First-principles data

DFT (LDA) predicts that KAuICl [R3m, no. 160] (remark: doubtful) has a hole effective mass (harmonic mean over directions) of 1.770 m_0.
AM05 predicts that PbSbO2I [P21/m, no. 11] has a hole effective mass (harmonic mean over directions) of 1.156 m_0.
DFT (LDA) predicts that CsKMg2As2 [P4mm] has a hole effective mass (harmonic mean over directions) of 0.569 m_0.
DFT-PBEsol predicts that B4CO4 [I-4, no. 82] has a hole effective mass (harmonic mean over directions) of 1.736 m_0, a modulus of rigidity (Hill average) of 221.5 GPa, a polycrystalline Young's modulus (Hill) of 516.6 GPa, an elastic stiffness c11 of 491.5 GPa and an elastic stiffness c12 of 159.4 GPa.
TASK gives NaBiS2 [R3m] a hole effective mass (harmonic mean over directions) of 0.996 m_0.
DFT-PBEsol predicts that InGa4P5 [R3m] has a hole effective mass (harmonic mean over directions) of 0.250 m_0, a modulus of rigidity (Hill average) of 46.92 GPa, a polycrystalline Young's modulus (Hill) of 117.7 GPa, an elastic stiffness c11 of 148.9 GPa and an elastic stiffness c12 of 47.46 GPa.
DFT (LDA) gives MgCd4ZnSe6 [P3m1, no. 156] a hole effective mass (harmonic mean over directions) of 0.200 m_0.
HLE17 predicts that Fr2Na3I5 [C2/m, no. 12] (remark: doubtful) has a hole effective mass (harmonic mean over directions) of 1.517 m_0.